Calculations on the reaction Ni* + 2 Cl* + 2 Hacnac(g) → Ni vacancy + Ni(acnac)2(g) + 2 HCl(g) (acnac = 4-iminopent-2-en-2-olate) at a top Ni atom (originally bonded to 5 Cl) on NiCl2(10-14) (1.44 nm² cell) with HSE06-D3(BJ)//r2SCAN+rVV10 (remark: r2SCAN+rVV10 missed its lab check on which materials etch) yield an overall energy of reaction per atom etched of 2.68 eV.
With RPBE//r2SCAN+rVV10, we obtain for the etch reaction CoCl2(s) + Hdmae(g) → CoCl(dmae)(g) + HCl(g) (dmae = 2-dimethylaminoethoxide) of solid CoCl$_{2}$ (space group R-3m) (remark: only r2SCAN+rVV10 has a lab check's verdict; its electronic state is in doubt) an overall energy of reaction per atom etched of 0.94 eV.
Calculations on the reaction Zr* + 4 F* + CH3SH(g) → Zr vacancy + ZrF3(SCH3)(g) + HF(g) at a top Zr atom (originally bonded to 6 F; already out on the surface, 6.4 Å from its lattice site) on fluorinated monoclinic ZrO2(-111), with 18.0 F per nm² (in a rebuilt form of the surface, 1.33 nm² cell) with rev-vdW-DF2//r2SCAN+rVV10 (remark: r2SCAN+rVV10 missed its lab check on which materials etch; the surface has many rebuilt forms, and lower ones may exist; the surface is metastable, as it has a lower form) yield an overall energy of reaction per atom etched of 2.96 eV.
Calculations on the reaction Cu* + 2 Cl* + CF3COOH(g) → Cu vacancy + CuCl(CF3COO)(g) + HCl(g) at a top Cu atom (originally bonded to 4 Cl) on CuCl$_{2}$ (001) (1.67 nm² supercell) with HSE06-D3(BJ)//r2SCAN+rVV10 (remark: r2SCAN+rVV10 missed its lab check on which materials etch; a lower magnetic state may exist; its electronic state is in doubt) yield an overall energy of reaction per atom etched of 3.84 eV.
With rev-vdW-DF2//r2SCAN+rVV10, we obtain for the reaction Ga* + 3 F* + en(g) → Ga vacancy + GaF3(en)(g) (en = ethylenediamine) at a top Ga atom (originally bonded to 5 F) on GaF3(01-12) at its fivefold site (2.01 nm² cell) (remark: not checked against measurements) an overall energy of reaction per atom etched of 1.83 eV.
With ωB97M-V//r2SCAN+rVV10, we obtain for the reaction Sn* + 4 F* + 4 CF3COOH(g) → Sn vacancy + Sn(CF3COO)4(g) + 4 HF(g) at a top Sn atom (originally bonded to 5 O and 1 F) on rutile SnO$_{2}$(110) fluorinated to a coverage of 9.3 F atoms/nm² (1.29 nm² supercell) (remark: r2SCAN+rVV10 missed its lab check on which materials etch; sensitive to the slab's thickness) an overall energy of reaction per atom etched of 5.80 eV.
With RPBE//r2SCAN+rVV10, we obtain for the etch reaction CaF2(s) + CH3OH(g) → CaF(OCH3)(g) + HF(g) of bulk CaF2 (space group Fm-3m) (remark: only r2SCAN+rVV10 has a lab check's verdict) an overall energy of reaction per atom etched of 3.88 eV.
With r2SCAN+rVV10, we obtain for the reaction Hf* + 4 F* + 4 H2(g) → HfH4(g) + 4 HF(g) at the added Hf atom (originally bonded to 6 F) on HfF4(100) with one added HfF4 unit (1.52 nm² cell) (remark: this method missed its lab check on which materials etch) an overall energy of reaction per atom etched of 11.74 eV.
Calculations on the reaction Al* + 3 F* + 3 H(Me2amd)(g) → Al vacancy + Al(Me2amd)3(g) + 3 HF(g) (Me2amd = N,N'-dimethylacetamidinate) at a top Al atom (originally bonded to 6 F) on alpha-AlF$_{3}$ (01-12), 6-fold coordinated site (1.92 nm² supercell) with RPBE//r2SCAN+rVV10 (remark: r2SCAN+rVV10 missed its lab check on which materials etch) yield an overall energy of reaction per atom etched of 4.87 eV.
Calculations on the etch reaction ScF3(s) + CF3COOH(g) → ScF2(CF3COO)(g) + HF(g) of solid ScF$_{3}$ (space group Pm-3m) with HSE06-D3(BJ)//r2SCAN+rVV10 (remark: only r2SCAN+rVV10 has a lab check's verdict) yield an overall energy of reaction per atom etched of 3.34 eV.
Calculations on the reaction Ga* + 3 F* + CF3COOH(g) → Ga vacancy + GaF2(CF3COO)(g) + HF(g) at a top Ga atom (originally bonded to 3 F and 2 O) on β-Ga$_{2}$O$_{3}$(010) slab with a fluorinated surface holding 11.6 F per nm² (1.37 nm² supercell) with HSE06-D3(BJ)//r2SCAN+rVV10 (remark: r2SCAN+rVV10 missed its lab check on which materials etch; the surface is metastable, as it has a lower form) yield an overall energy of reaction per atom etched of 4.04 eV.
Calculations on the etch reaction ZnCl2(s) + H2O(g) → ZnCl(OH)(g) + HCl(g) of bulk ZnCl2 (space group Pna21) with RPBE//r2SCAN+rVV10 (remark: only r2SCAN+rVV10 has a lab check's verdict) yield an overall energy of reaction per atom etched of 1.36 eV.